Calculated properties

* Pd8AuSn2 (space group Immm), (010) surface, 10.8 Å film: hybrid DFT (HSE06) (remark: doubtful: it includes the strain energy of another functional's geometry) specific surface energy 1.4 J/m^2
* Ca6PdSb2 (space group P-62m, no. 189), Sn(Sb) defect, dopant: Sn, 16.7%: DFT (LDA) average DOS within approximately ±0.4 eV of the Fermi level 0.641 states/eV per atom